{"formula": "gas-phase dissociative ionization e⁻ + WCl5(NEtMe) → WCl4(NEtMe)⁺ + Cl + 2 e⁻", "xc": "B2GP-PLYP-D3(BJ)//ωB97X-D3(BJ)", "remark": "not checked against measurements", "minimum energy thermochemically required for the reaction at 0 K [eV]": 9.95}
{"formula": "gaseous SiH3(dmae)", "case": "name: (2-dimethylaminoethoxy)silane", "xc": "ωB97M-V without VV10//ωB97X-D3(BJ)", "molecular dipole moment [D]": 3.50}
{"formula": "an isolated pair of neutral Si and K atoms", "case": "lowest electronic state found, spin-unrestricted", "xc": "scalar-relativistic Hartree-Fock", "remark": "unlike r2SCAN's", "net unpaired electron count at an internuclear distance of 0.7 Å": 3, "net unpaired electron count at an internuclear distance of 2 Å": 3}
{"formula": "pseudomorphic Pt on Pd(111)", "xc": "r2SCAN+rVV10", "pseudomorphic strain of the layer relative to its own face-centred cubic (111) plane (positive when stretched) [%]": -0.9}